Computed values

With HSE06 on r²SCAN+rVV10 geometries, we obtain for a free-standing (001) slab of tetragonal (P42/nmc) ZrO2 with 4 cation layers (indexed with a = 3.6 Å, b = 3.6 Å, c = 5.2 Å, no adsorbates) (remark: this method missed its lab check; the k-mesh can miss a band edge) an ionisation energy (from the bulk band edge, mean of both faces) of 8.73 eV.
With r²SCAN+rVV10, we obtain for a polar o-phase (Pca21) Hf0.5Zr0.5O2 (111) film with 8 layers of metal ions and vacuum on both sides (polar along c, Hf and Zr ordered in alternate layers, after adsorption of 4 H2O on each face of the 45 Å² cell) (remark: the same calculation in HSE06 missed its lab check; some molecules are loosely bound and turn easily; sensitive to the arrangement of H; the k-mesh can miss a band edge) an ionisation energy (from the bulk band edge, polarization's positive face) of 4.55 eV and an ionisation energy (from the bulk band edge, polarization's negative face) of 8.88 eV.
With r²SCAN+rVV10, we obtain for a free-standing (111) film of 5 cation layers cut from cubic P-43m HfO2 (at +1.5% biaxial strain, bare, held to its symmetry) (remark: not checked against measurements; keeps its phase only while its symmetry is held; the k-mesh can miss a band edge) an ionisation energy (polarization's positive face) of 6.87 eV, an ionisation energy (polarization's negative face) of 6.82 eV, an electron affinity (polarization's positive face) of 2.56 eV, an electron affinity (polarization's negative face) of 2.51 eV and a theoretical band gap (counting any surface states) of 4.31 eV.
With r²SCAN+rVV10, we obtain for an unsupported 6-cation-layer slab model of the (100) surface of cubic fluorite CeO2 (Fm-3m) (surface loading of 3 H2O for every 29 Å² of each face) (remark: not checked against measurements; some molecules are loosely bound and turn easily; sensitive to the arrangement of H; the k-mesh can miss a band edge) an ionisation energy (face with the higher vacuum level) of 7.03 eV, an ionisation energy (face with the lower vacuum level) of 6.75 eV, an electron affinity (face with the higher vacuum level) of 4.81 eV, an electron affinity (face with the lower vacuum level) of 4.53 eV and a theoretical band gap (counting any surface states) of 2.22 eV.
With r²SCAN+rVV10, we obtain for a free-standing rock-salt (Fm-3m) MgO(110) slab with 10 cation layers (2×2 cell, with 2 × (O replaced by 2 F) on each face per 50 Å² cell) (remark: not checked against measurements; the k-mesh can miss a band edge) an ionisation energy (mean of both faces) of 7.31 eV, an electron affinity (mean of both faces) of 2.78 eV and a theoretical band gap (counting any surface states) of 4.53 eV.
With one-shot HSE06 on r²SCAN+rVV10 orbitals and geometries, we obtain for a free-standing (001) film of 10 cation layers cut from rutile (P42/mnm) GeO2 (bare) (remark: not checked against measurements; the k-mesh can miss a band edge) an ionisation energy (mean of both faces) of 8.09 eV, an electron affinity (mean of both faces) of 5.49 eV and a theoretical band gap (counting any surface states) of 2.61 eV.
Calculations on a free-standing (100)-cut membrane of rutile-structured TiO2 (P42/mnm) comprising 6 cationic layers (after in-plane lattice relaxation, areas referred to the as-cut slab, bare surfaces) with r²SCAN+rVV10 (remark: not checked against measurements; the k-mesh can miss a band edge) yield an ionisation energy (mean of both faces) of 7.99 eV, an electron affinity (mean of both faces) of 5.39 eV and a theoretical band gap (counting any surface states) of 2.59 eV.